Simulation summary

Compound & Space group & Functional & Remark & Result \\
\hline
Y$_7$NBr$_{12}$ & R$\bar{3}$, #148 & r²SCAN+rVV10 & - & EFG tensor eigenvalue V$_{zz}$ for N -0.04 ×10²¹ V/m²; electric field gradient asymmetry η at the nitrogen nucleus 0.00; size of the N NMR quadrupolar coupling C$_Q$ 0.021 MHz; N NQR frequency ν$_{NQR}$ (highest line) 0.016 MHz \\
Zn$_2$AgNb & P4/mmm, #123 & r2SCAN & metallic, and in good metals electrons carry most of the heat & carrier thermal conductivity at 300 K according to the Wiedemann–Franz law 57 W/m-K; ratio of bulk modulus to shear modulus 2.44; longitudinal wave velocity 4.79 km/s; speed of sound (transverse waves) 2.47 km/s; Debye-averaged speed of sound 2.76 km/s; Debye temp. 329 K; κ$_{ph}$,min 0.86 W/m-K \\